{"compound": "Rh4AuGa3", "space_group": "P4/mmm", "system": "197Au Mössbauer spectrum", "method": "r²SCAN", "Mössbauer quadrupole splitting of gold [mm/s]": -0.09, "EFG Vzz (Au) [×10²¹ V/m²]": -0.88, "electric field gradient asymmetry η at the gold nucleus": 0.00}
{"compound": "barium yttrium gold telluride BaYAuTe3", "space_group": "#62", "system": "197Au Mössbauer resonance", "method": "r2SCAN+rVV10", "Mössbauer quadrupole splitting of gold [mm/s]": -0.55, "EFG Vzz (Au) [×10²¹ V/m²]": -5.20, "electric field gradient asymmetry η at the gold nucleus": 0.17}
{"compound": "neodymium iridium silicide NdIrSi", "space_group": "#198", "system": "193Ir Mössbauer resonance", "method": "r²SCAN", "Mössbauer quadrupole splitting of iridium [mm/s]": 5.02, "EFG Vzz (Ir) [×10²¹ V/m²]": 32.5, "electric field gradient asymmetry η at the iridium nucleus": 0.00}
{"compound": "Pd5Au2Bi intermetallic", "space_group": "#139", "system": "197Au Mössbauer resonance", "method": "r²SCAN", "Mössbauer quadrupole splitting of gold [mm/s]": 0.26, "EFG Vzz (Au) [×10²¹ V/m²]": 2.42, "electric field gradient asymmetry η at the gold nucleus": 0.00}
{"compound": "Ba4IrBr4", "space_group": "C2/m", "system": "193Ir Mössbauer spectrum", "method": "r2SCAN+rVV10", "Mössbauer quadrupole splitting of iridium [mm/s]": 3.95, "EFG Vzz (Ir) [×10²¹ V/m²]": 25.4, "electric field gradient asymmetry η at the iridium nucleus": 0.21}
{"compound": "C15H12AuNO2", "space_group": "#2", "system": "197Au Mössbauer resonance", "method": "r2SCAN+rVV10", "Mössbauer quadrupole splitting of gold [mm/s]": -9.86, "EFG Vzz (Au) [×10²¹ V/m²]": -92.7, "electric field gradient asymmetry η at the gold nucleus": 0.11}
{"compound": "Sc2RhIrGa4 intermetallic", "space_group": "#38", "system": "193Ir Mössbauer resonance", "method": "r²SCAN", "Mössbauer quadrupole splitting of iridium [mm/s]": 2.00, "EFG Vzz (Ir) [×10²¹ V/m²]": 12.4, "electric field gradient asymmetry η at the iridium nucleus": 0.51}
{"compound": "TiMnCo2Ir2Ga2", "space_group": "P-4m2", "system": "193Ir Mössbauer spectrum", "method": "r²SCAN", "Mössbauer quadrupole splitting of iridium [mm/s]": -1.00, "EFG Vzz (Ir) [×10²¹ V/m²]": -6.14, "electric field gradient asymmetry η at the iridium nucleus": 0.61}
{"compound": "LaAu2Sn2 intermetallic", "space_group": "#139", "system": "197Au Mössbauer resonance", "method": "r²SCAN", "Mössbauer quadrupole splitting of gold [mm/s]": -1.88, "EFG Vzz (Au) [×10²¹ V/m²]": -17.8, "electric field gradient asymmetry η at the gold nucleus": 0.00}
{"compound": "lanthanum iridium selenide La5IrSe4", "space_group": "#139", "system": "193Ir Mössbauer resonance", "method": "r2SCAN+rVV10", "Mössbauer quadrupole splitting of iridium [mm/s]": 6.57, "EFG Vzz (Ir) [×10²¹ V/m²]": 42.6, "electric field gradient asymmetry η at the iridium nucleus": 0.00}
{"compound": "calcium gold nitride Ca8Au2N3", "space_group": "#12", "system": "197Au Mössbauer resonance", "method": "r²SCAN", "Mössbauer quadrupole splitting of gold [mm/s]": 0.53, "EFG Vzz (Au) [×10²¹ V/m²]": 5.00, "electric field gradient asymmetry η at the gold nucleus": 0.17}
{"compound": "calcium nickel iridium antimonide Ca2Ni4IrSb3", "space_group": "#115", "system": "193Ir Mössbauer resonance", "method": "r²SCAN", "Mössbauer quadrupole splitting of iridium [mm/s]": 0.41, "EFG Vzz (Ir) [×10²¹ V/m²]": 2.68, "electric field gradient asymmetry η at the iridium nucleus": 0.00}
{"compound": "Y3AuC", "space_group": "Pnma", "system": "197Au Mössbauer spectrum", "method": "r²SCAN", "Mössbauer quadrupole splitting of gold [mm/s]": -3.56, "EFG Vzz (Au) [×10²¹ V/m²]": -33.4, "electric field gradient asymmetry η at the gold nucleus": 0.14}
{"compound": "LaYIr2Al intermetallic", "space_group": "#44", "system": "193Ir Mössbauer resonance", "method": "r²SCAN", "Mössbauer quadrupole splitting of iridium [mm/s]": -6.15, "EFG Vzz (Ir) [×10²¹ V/m²]": -35.5, "electric field gradient asymmetry η at the iridium nucleus": 0.89}
{"compound": "MgAu4Zn2 intermetallic", "space_group": "#139", "system": "197Au Mössbauer resonance", "method": "r²SCAN", "Mössbauer quadrupole splitting of gold [mm/s]": 2.79, "EFG Vzz (Au) [×10²¹ V/m²]": 23.7, "electric field gradient asymmetry η at the gold nucleus": 0.83}
{"compound": "lanthanum palladium gold germanide LaPdAuGe2", "space_group": "#129", "system": "197Au Mössbauer resonance", "method": "r²SCAN", "Mössbauer quadrupole splitting of gold [mm/s]": -1.19, "EFG Vzz (Au) [×10²¹ V/m²]": -11.2, "electric field gradient asymmetry η at the gold nucleus": 0.00}
{"compound": "ZrRhPdAu", "space_group": "Pmmm", "system": "197Au Mössbauer spectrum", "method": "r²SCAN", "Mössbauer quadrupole splitting of gold [mm/s]": 1.11, "EFG Vzz (Au) [×10²¹ V/m²]": 9.14, "electric field gradient asymmetry η at the gold nucleus": 0.98}
{"compound": "CrRh4IrGa2 intermetallic", "space_group": "#123", "system": "193Ir Mössbauer resonance", "method": "r²SCAN", "Mössbauer quadrupole splitting of iridium [mm/s]": -1.70, "EFG Vzz (Ir) [×10²¹ V/m²]": -11.0, "electric field gradient asymmetry η at the iridium nucleus": 0.00}
{"compound": "CaLaNiAu intermetallic", "space_group": "#38", "system": "197Au Mössbauer resonance", "method": "r²SCAN", "Mössbauer quadrupole splitting of gold [mm/s]": 1.40, "EFG Vzz (Au) [×10²¹ V/m²]": 12.4, "electric field gradient asymmetry η at the gold nucleus": 0.62}
{"compound": "Ir2HfIn intermetallic", "space_group": "#139", "system": "193Ir Mössbauer resonance", "method": "r²SCAN", "Mössbauer quadrupole splitting of iridium [mm/s]": 1.21, "EFG Vzz (Ir) [×10²¹ V/m²]": 7.83, "electric field gradient asymmetry η at the iridium nucleus": 0.00}
{"compound": "La4PtAu", "space_group": "P21/m", "system": "197Au Mössbauer spectrum", "method": "r²SCAN", "Mössbauer quadrupole splitting of gold [mm/s]": 3.22, "EFG Vzz (Au) [×10²¹ V/m²]": 29.4, "electric field gradient asymmetry η at the gold nucleus": 0.43}
{"compound": "Mg8AgAu2 intermetallic", "space_group": "#71", "system": "197Au Mössbauer resonance", "method": "r²SCAN", "Mössbauer quadrupole splitting of gold [mm/s]": -0.46, "EFG Vzz (Au) [×10²¹ V/m²]": -4.12, "electric field gradient asymmetry η at the gold nucleus": 0.56}
{"compound": "Y6AuP2Se3", "space_group": "#12", "system": "197Au Mössbauer resonance", "method": "r²SCAN", "Mössbauer quadrupole splitting of gold [mm/s]": 1.93, "EFG Vzz (Au) [×10²¹ V/m²]": 16.7, "electric field gradient asymmetry η at the gold nucleus": 0.73}
{"compound": "Sc3Au2Sn intermetallic", "space_group": "#65", "system": "197Au Mössbauer resonance", "method": "r²SCAN", "Mössbauer quadrupole splitting of gold [mm/s]": -0.46, "EFG Vzz (Au) [×10²¹ V/m²]": -4.05, "electric field gradient asymmetry η at the gold nucleus": 0.63}